{"compound": "Ti3ZrSi4", "space_group": "Pmm2", "method": "DFT (PBEsol)", "V/N [Å³/atom]": 15.2}
{"compound": "GeBiSbSe4", "system": "ultrathin sheet", "method": "HSE06@PBE", "E_vac − E_VBM [eV]": 5.79}
{"compound": "arsenic selenide", "system": "ultrathin sheet", "method": "rSCAN", "E_vac − E_VBM [eV]": 5.43}
{"compound": "La2F3Br3", "space_group": "P-6", "method": "WC", "calculated min. direct gap [eV]": 3.644}